Calculated properties

| Compound | Case | Theory | Remark | IAO atomic charge of indium in the electronic ground state [e] |
|---|---|---|---|---|
| amorphous HfO2/amorphous In3GaZn2O8 heterostructure | In atom (bonded to 5 O at 2.00 to 2.28 Å; 3.6 Å from the defect's centre; 2.9 Å into the amorphous In3GaZn2O8 from the interface) at N on O's site with added H (charge +5; spin moment 1 μB; 1.8 Å into the amorphous In3GaZn2O8 from the interface) in a stack | HSE06 | one small model of the interface; includes a wider rearrangement of the stack; atoms move off their sites | 1.16 |